DFT results

tetragonal Mg-Ru-Ag compound Mg3Ru2Ag [P4/mmm, tetragonal] by PBEsol → calculated electronic band gap 0.00 eV
hexagonal titanium vanadium boride Ti2VB6 [P6/mmm, hexagonal] by HSE06 → calculated electronic band gap 0.00 eV
tetragonal yttrium platinum phosphide YPtP2 [I-4m2, tetragonal] by WC → calculated electronic band gap 0.00 eV
HfTaNbAu [F-43m] by HSEsol+SOC → calculated electronic band gap 0.00 eV